| Formula | Space group | System | Method | Result |
|---|---|---|---|---|
| Ga₅NiMn₄ | P4/mmm, No. 123 | at the lattice parameters of Mn₄NiAl₅ | r2SCAN | net magnetization 1.1 μB/atom |
| Ti₂SnSrO₆ | R3, No. 146 | - | r2SCAN | mass per unit volume 4.612 g/cm^3; average nearest-neighbour interatomic distance 2.009 Å; a-axis lattice constant 5.212 Å; unit-cell parameter c 18.28 Å; Ti-site bond length averaged over the 6 nearest neighbours 1.975 Å |